Computed values

Calculations on the Sn–vacancy complex (SnGa–VGa) in wurtzite gallium nitride (P63mc, no. 186) (net spin 2 μB at charge 0 and 1 μB at charge -1) with HSE06 + one-dimensional multiphonon theory (remark: the carrier changes its orbital on the way; from an extrapolated curve; other routes probably dominate; such values missed their lab check badly, and real capture can be far faster) yield a σ_p (direct multiphonon, 300 K, q = -1) of 7.3e-18 cm², a σ_p (direct multiphonon, 150 K, q = -1) of 3.7e-18 cm², a σ_p (direct multiphonon, 450 K, q = -1) of 2e-17 cm², a hole capture coefficient C_p at room temperature by direct multiphonon capture, initial charge state -1 of 7.3e-11 cm³/s and an apparent activation energy E_σ for hole capture at charge -1, from the cross-section near 300 K of 0.05 eV.

Calculations on a N-for-O substitution (NO) in monoclinic gallium oxide (on the O site with 4 Ga neighbours at a mean 2.01 Å, net spin 1 μB at charge 0 and 0 μB at charge -1, in a metastable form at charge 0) with DD-r2SCAN + one-dimensional multiphonon theory with HSE06 coupling (remark: such values missed their lab check badly, and real capture can be far faster) yield an electron capture cross-section σ_n at room temperature via direct multiphonon emission, defect charge q = 0 before capture of 6.6e-19 cm².

Calculations on interstitial Cu in monoclinic HfO2 (P21/c) (net spin 1 μB at charge 0 and 0 μB at charge -1) with HISS + one-dimensional multiphonon theory with HSE06 coupling (remark: one charge is never the lowest (negative U); such values missed their lab check badly, and real capture can be far faster) yield an electron capture cross-section σ_n at room temperature via direct multiphonon emission, defect charge q = 0 before capture of 2.6e-14 cm².

Calculations on a Pt-for-Ga substitution (PtGa) in CuAu-type InGaAs2 (net spin 1 μB at charge 0 and 0 μB at charge -1) with DD-r2SCAN + one-dimensional multiphonon theory with HSE06 coupling (remark: from an extrapolated curve; other routes probably dominate; such values missed their lab check badly, and real capture can be far faster) yield a σ_p (direct multiphonon, 300 K, q = -1) of 3.6e-17 cm².

Calculations on N on Si's site in beta-Si3N4 (P63/m) (net spin 1 μB at charge +2 and 0 μB at charge +1) with DD-r2SCAN + one-dimensional multiphonon theory with HSE06 coupling (remark: a lower electronic state was found; one vibration describes it poorly; such values missed their lab check badly, and real capture can be far faster) yield a σ_p (direct multiphonon, 300 K, q = +1) of 1.2e-24 cm².

Calculations on an As-for-Si substitution (AsSi) in low quartz (silica) (net spin 0 μB at charge +1 and 1 μB at charge 0) with HSE06 + one-dimensional multiphonon theory (remark: one charge is never the lowest (negative U); such values missed their lab check badly, and real capture can be far faster) yield a σ_p (direct multiphonon, 300 K, q = 0) of 2.4e-20 cm², a σ_p (direct multiphonon, 150 K, q = 0) of 9.3e-21 cm², a σ_p (direct multiphonon, 450 K, q = 0) of 7e-20 cm², a hole capture coefficient C_p at room temperature by direct multiphonon capture, initial charge state 0 of 1.4e-13 cm³/s and an apparent activation energy E_σ for hole capture at charge 0, from the cross-section near 300 K of 0.06 eV.

Calculations on an Ag-for-Si substitution (AgSi) in 4H-silicon carbide (on the hexagonal site of Si, net spin 1 μB at charge -2 and 0 μB at charge -3, in a metastable form at charge -3) with DD-r2SCAN + one-dimensional multiphonon theory with HSE06 coupling (remark: such values missed their lab check badly, and real capture can be far faster) yield an electron capture cross-section σ_n at room temperature via direct multiphonon emission, defect charge q = -2 before capture of 9.4e-21 cm².

Calculations on a Re-for-Zr substitution (ReZr) in monoclinic zirconia (P21/c, no. 14) (net spin 1 μB at charge +2 and 2 μB at charge +1) with DD-r2SCAN + one-dimensional multiphonon theory with HSE06 coupling (remark: the host also self-traps holes; from an extrapolated curve; such values missed their lab check badly, and real capture can be far faster) yield a σ_p (direct multiphonon, 300 K, q = +1) of 7.6e-22 cm².

With HSE06 + one-dimensional multiphonon theory, we obtain for Sc on Si's site in diamond cubic Si (Fd-3m) (net spin 1 μB at charge 0 and 0 μB at charge -1) (remark: from an extrapolated curve; near or past the s-wave limit, so it only shows fast capture; such values missed their lab check badly, and real capture can be far faster) a σ_p (direct multiphonon, 300 K, q = -1) of 1.2e-13 cm², a σ_p (direct multiphonon, 150 K, q = -1) of 1.8e-13 cm², a σ_p (direct multiphonon, 450 K, q = -1) of 8.2e-14 cm², a hole capture coefficient C_p at room temperature by direct multiphonon capture, initial charge state -1 of 1.8e-06 cm³/s and an apparent activation energy E_σ for hole capture at charge -1, from the cross-section near 300 K of -0.02 eV.

Calculations on a vacancy of In next to a vacancy of O in InGaZnO4 (P2/m) (with its cations ordered, on the In site with 6 O neighbours at a mean 2.19 Å and the O site with 3 In + 1 Zn neighbours at a mean 2.12 Å, net spin 2 μB at charge +1 and 1 μB at charge 0) with DD-r2SCAN + one-dimensional multiphonon theory with HSE06 coupling (remark: one charge is never the lowest (negative U); from an extrapolated curve; such values missed their lab check badly, and real capture can be far faster) yield a σ_p (direct multiphonon, 300 K, q = 0) of 2.3e-15 cm².

With r2SCAN + one-dimensional multiphonon theory with HSE06 coupling, we obtain for a vacancy of O in alpha-Al2O3 (R-3c) (net spin 0 μB at charge 0 and 1 μB at charge -1) (remark: one charge is never the lowest (negative U); from an extrapolated curve; such values missed their lab check badly, and real capture can be far faster) an electron capture cross-section σ_n at room temperature via direct multiphonon emission, defect charge q = 0 before capture of 2.5e-22 cm².

Calculations on a vacancy of O in HfSiO4 (I41/amd) (net spin 1 μB at charge -1 and 0 μB at charge -2) with r2SCAN + one-dimensional multiphonon theory with HSE06 coupling (remark: one charge is never the lowest (negative U); the spin is unsure; a lower electronic state was found; the repulsion is overstated; such values missed their lab check badly, and real capture can be far faster) yield an electron capture cross-section σ_n at room temperature via direct multiphonon emission, defect charge q = -1 before capture of 1.6e-19 cm².